Within ωB97X-D3(BJ), gaseous Sc(OMe)2⁻ (singlet, anion of: dimethoxoscandium) is found to have a Hirshfeld charge on the Sc atom of -0.19 e and a Hirshfeld charge on each methoxo ligand of -0.40 e.

gaseous ScCl2(OiPr)⁻ (doublet, anion of: dichloro(isopropoxo)scandium) was studied in ωB97X-D3(BJ), where its Hirshfeld charge on the Sc atom equals 0.22 e, its Hirshfeld charge on each Cl atom equals -0.42 e, its Hirshfeld charge on the isopropoxo ligand equals -0.39 e, its Hirshfeld spin population on the Sc atom equals 0.93, its Hirshfeld spin population on each Cl atom equals 0.02 and its Hirshfeld spin population on the isopropoxo ligand equals 0.03.

Within ωB97X-D3(BJ), gaseous ScS (name: scandium monosulfide) is found to have a Hirshfeld charge on the Sc atom of 0.49 e, a Hirshfeld charge on the S atom of -0.49 e, a Hirshfeld spin population on the Sc atom of 1.01 and a Hirshfeld spin population on the S atom of -0.01.

Within ωB97X-D3(BJ), gaseous Sc(SH) (name: (sulfanyl)scandium) (remark: a ground state's spin is unsure) is found to have a Hirshfeld charge on the Sc atom of 0.25 e and a Hirshfeld charge on the sulfanyl ligand of -0.25 e.

Within ωB97X-D3(BJ), gaseous Sc(SiH3)Cl2⁻ (doublet, anion of: dichloro(silyl)scandium) is found to have a Hirshfeld charge on the Sc atom of 0.19 e, a Hirshfeld charge on the silyl ligand of -0.41 e, a Hirshfeld charge on each Cl atom of -0.39 e, a Hirshfeld spin population on the Sc atom of 0.94, a Hirshfeld spin population on the silyl ligand of 0.03 and a Hirshfeld spin population on each Cl atom of 0.02.